Simulation summary

hexagonal Ti2NbCu6 (space group #191) by mBEEF => electronic DOS in a window of about ±0.2 eV centered on the Fermi energy 0.511 states/eV per atom
cubic AgYScAl (space group #216) by rSCAN => electronic DOS in a window of about ±0.2 eV centered on the Fermi energy 0.655 states/eV per atom, average Fermi velocity 3.338 10⁵ m/s
tetragonal AgNiP (space group #129), cell parameters taken from MgNiP by PBEsol => electronic DOS in a window of about ±0.2 eV centered on the Fermi energy 0.694 states/eV per atom, direction-averaged Drude plasma frequency 5.511 eV, free-carrier plasma energy in the ab plane 5.849 eV, ħω_p,c 4.764 eV, product of resistivity and electron mean free path, averaged over directions 8.136 10⁻¹⁶ Ω m², in-plane ρ_0 × λ (⊥ c) 7.338 10⁻¹⁶ Ω m²
hexagonal Ta2Ti2VN5 (space group #187) by r2SCAN => electronic DOS in a window of about ±0.2 eV centered on the Fermi energy 0.497 states/eV per atom
tetragonal SrPdP (space group #109), -1% uniaxial deformation along [100] by HSE06 => electronic DOS in a window of about ±0.2 eV centered on the Fermi energy 0.342 states/eV per atom, ΔE vs. the undeformed cell 0.673 meV per atom, uniaxial stress (tension positive) -0.952 GPa
trigonal InAu2ZnGa (space group #156) by HSE03 (remark: doubtful: it relaxed to a cell whose proportions differ from the given one's by over 8%) => electronic DOS in a window of about ±0.2 eV centered on the Fermi energy 0.273 states/eV per atom
MAX-phase V2GaC, +3% equibiaxial strain in (0001), other strain components zero by r2SCAN+SOC => electronic DOS in a window of about ±0.2 eV centered on the Fermi energy 0.589 states/eV per atom, ΔE vs. the undeformed cell 26.44 meV per atom, avg. in-plane stress (+ = tension) 11.31 GPa
monoclinic Zr2Co2FeNi (space group #12) by optB86b-vdW => electronic DOS in a window of about ±0.2 eV centered on the Fermi energy 0.971 states/eV per atom, spin polarization ratio near the Fermi energy -23.09 %, maximum spin magnetic moment on a single atom 1.792 Bohr magnetons